First-principles data

Within r2SCAN, substitutional nickel on the aluminum site in Heusler TiCu2Al (1 in 8) is found to have a substitution energy of 0.82 eV.
Substitutional titanium on the gadolinium site in zircon-type GdVO4 (1 in 6) was studied in PBEsol, where its substitution energy equals 3.77 eV.
Substitutional silicon on the aluminum site (site 1 of 3) in InAl5 intermetallic [P4/mmm, #123] (1 in 20) was studied in PBEsol (remark: doubtful), where its substitution energy equals 0.17 eV.
Within PBEsol, substitutional nickel on the silicon site in gupeiite (Fe3Si) (1 in 8) is found to have a substitution energy of 2.07 eV.
Within LDA, Sb substituting for Se (next to 4 Hg) in MgHg3Se2Te2 [Pmm2] (1 in 8) (remark: doubtful: it includes the strain energy of another functional's geometry) is found to have a substitution energy of 1.01 eV.
Substitutional antimony on the tin site in stannite-type Cu2MnSnSe4 (1 in 4) was studied in PBEsol, where its substitution energy equals 0.86 eV.
Substitutional indium on the tin site (site 1 of 2) in Sn2GeSi11 [Cm, #8] (1 in 6) was studied in PBEsol, where its substitution energy equals 0.40 eV.
Substitutional lead on the magnesium site (12-fold site) in SrMg6Zn4 intermetallic [P-6m2, #187] (1 in 18) was studied in HSE06, where its substitution energy equals -0.02 eV.